The (11-20) surface of In2GaP3 in P3m1 (6.1 Å film) was studied in PET-OMAD-S (machine-learned potential), where its specific surface energy equals 0.74 J m⁻². Within MACE-MPA-0 (machine-learned potential), the (11-20) rhombohedral Cd2Zn3Se2Te3 surface in #160 (6.6 Å film) is found to have a specific surface energy of 0.20 J m⁻². the (100) tetragonal Cu2AlN2I surface in #119 (7.6 Å film) was studied in PBE+D3(BJ) (remark: doubtful: it includes the strain energy of another functional's geometry), where its specific surface energy equals 0.70 J m⁻². Within LDA, the (100) surface of Au5Ag in C2/m (21.5 Å film) (remark: doubtful: it includes the strain energy of another functional's geometry) is found to have a specific surface energy of 1.18 J m⁻². the (010) orthorhombic iron tetraboride surface in #58 (5.3 Å film) was studied in PBE (remark: doubtful: it includes the strain energy of another functional's geometry), where its specific surface energy equals 3.70 J m⁻². the (11-20) trigonal CaZn2P2 surface in #164 (8.0 Å film) was studied in WC (remark: doubtful: it includes the strain energy of another functional's geometry), where its specific surface energy equals 0.86 J m⁻². Within PET-OMat-S (machine-learned potential), the (010) monoclinic Ga4PAs2Sb surface in #8 (10.3 Å film) is found to have a specific surface energy of 0.49 J m⁻². the (110) orthorhombic Mn2GaAl surface in #47 (10.9 Å film) was studied in r2SCAN (remark: doubtful: it includes the strain energy of another functional's geometry), where its specific surface energy equals 1.39 J m⁻². the (111) fluorite-type nickel disilicide surface (15.7 Å film) was studied in PBE, where its specific surface energy equals 1.02 J m⁻². the (110) tetragonal TiAu4 surface in #87 (9.1 Å film) was studied in SevenNet-0 (machine-learned potential), where its specific surface energy equals 0.66 J m⁻². Within PBE, the (0001) ilmenite-type magnesium metagermanate surface in #148 (9.3 Å film) is found to have a specific surface energy of 0.89 J m⁻². the (010) orthorhombic NbWMo surface in #42 (11.4 Å film) was studied in PBEsol (remark: doubtful: it includes the strain energy of another functional's geometry), where its specific surface energy equals 3.10 J m⁻².